SiHOC(CF<sub>3</sub>)(CHC(CF<sub>3</sub>)(O))* → SiOC(CF<sub>3</sub>)(CHC(CF<sub>3</sub>)(O))* + H* on Ir(211) / harmonic transition-state theory on r²SCAN+rVV10//rev-vdW-DF2 (remark: the same calculation in rev-vdW-DF2 missed its lab check on barriers; the saddle has no imaginary mode on a rigid slab; the saddle is mainly another motion than the bond's breaking) / log10 of the forward rate constant in s⁻¹ (200 °C) 12.4 / log10 of the forward rate constant in s⁻¹ (300 °C) 12.4 / log10 of the forward rate constant in s⁻¹ (400 °C) 12.4 / log10 of the backward rate constant in s⁻¹ (300 °C, per site at unit coverages) 1.2